Computed values

| formula | symmetry | system | method | remark | result |
|---|---|---|---|---|---|
| alpha-quartz SiO2 | P3221 | C on Si's site next to F on O's site, charge +1, C1 symmetry, local vibrational mode: the 3rd highest of 4, mostly of atoms other than the defect's C and F | r2SCAN | its lab check passed, but had no case like this; may lie within the host's longitudinal optical band | harmonic vibrational frequency 1244 1/cm |
| otherwise hydrogen-covered silicon (110) face | - | band of the Ge-H stretch of GeH3 bonded to Si (mixed with the Si-H stretch of SiH bonded to three Si; one mode per cell) at the reacting site before the step GeH3* → GeH* + H2(g) (at two bonded surface atoms (Si-GeH3 and Si-H)), 1.3 nm² supercell | rev-vdW-DF2 | - | harmonic frequency 2101 1/cm |
| β-Si3N4(0001) covered with NH2 (6.0 nm⁻²) and NH (6.0 nm⁻²) | - | band of the antisymmetric N-H stretch of weakly hydrogen-bonded NH2 bonded to Si (one mode per cell) at the reacting site after the step N-H* + SiMe2(NMe2)2 → N-SiMe(NMe2)2* + CH4, 1.5 nm² supercell | rev-vdW-DF2 | such values missed their lab check in r2SCAN+rVV10; the product may have lower forms | harmonic frequency 3472 1/cm |
| hydroxylated monoclinic HfO2(-111) with terminal and bridging OH densities of 2.3 and 2.3 nm⁻² respectively | - | band of the Hf-O stretch of OH bonded to Hf (one mode per cell) at the reacting site before the step O-H* + Hf(OMe)4 → O-Hf(OMe)3* + MeOH, 1.3 nm² supercell | rev-vdW-DF2 | such values missed their lab check in r2SCAN+rVV10; less sure, as it couples to atoms that were held | harmonic frequency 517 1/cm |
| alpha-aluminum oxide | - | chlorine on the oxygen site adjacent to an interstitial hydrogen atom, charge 0, C1 symmetry, local vibrational mode: the 3rd highest of 3, a bend or wag of H across its bonds to Al and Al | r2SCAN | - | harmonic vibrational frequency 1324 1/cm; harmonic wavenumber for a supercell of 80 lattice sites with single-k-point sampling 1339 1/cm; wavenumber ν̃ in the harmonic approximation for ²H on the defect's H site 975 1/cm |
| ordered Hf0.5Zr0.5O2 | Pc | nitrogen on the oxygen site adjacent to an oxygen monovacancy, polar orthorhombic phase, Hf and Zr in alternate (001) planes, charge +3, at a 3-fold site of O, C1 symmetry, local vibrational mode: the only one, mainly a stretch of O-N | r2SCAN | its lab check passed, but had no case like this; may lie within the host's longitudinal optical band | harmonic vibrational frequency 830 1/cm; harmonic frequency ω with nitrogen-15 substituted for the defect's nitrogen-14 atom 816 1/cm; ω_harm (¹⁶O→¹⁸O, one O at 1.51 Å from defect N) 813 1/cm |